{"compound": "orthorhombic ordered PbSnSeS₀.₅Te₀.₅", "space_group": "Pmmm, no. 47", "method": "optB86b-vdW", "remark": "doubtful: the cell and its end members may not have kept one structure", "energy of mixing from Pb2Sn2Se3Te and Pb2Sn2S3Te in the Pmmm structure [meV/atom]": 0.770}